InGaTeO6 in P321 by r²SCAN → work of adhesion at the interface with Ag(001) calculated with the r2SCAN functional 0.95 J/m^2, interfacial energy with Ag(001) (r2SCAN) 1.35 J/m^2, wetting ratio with the silver (001) surface calculated using the r²SCAN meta-GGA 0.48
BaSrPbTiO6 in I-4, partner: Ag(001) by r²SCAN → work of adhesion at the interface with Ag(001) calculated with the r2SCAN functional 1.07 J/m^2
In2TeO6 in P42/mnm, partner: Ag(001) by r²SCAN → work of adhesion at the interface with Ag(001) calculated with the r2SCAN functional 0.90 J/m^2, wetting ratio with the silver (001) surface calculated using the r²SCAN meta-GGA 0.45, interfacial energy with Ag(001) (r2SCAN) 1.36 J/m^2
LaBN2 in P-1, partner: Ag(001) by r²SCAN → work of adhesion at the interface with Ag(001) calculated with the r2SCAN functional 0.76 J/m^2, wetting ratio with the silver (001) surface calculated using the r²SCAN meta-GGA 0.38, interfacial energy with Ag(001) (r2SCAN) 1.31 J/m^2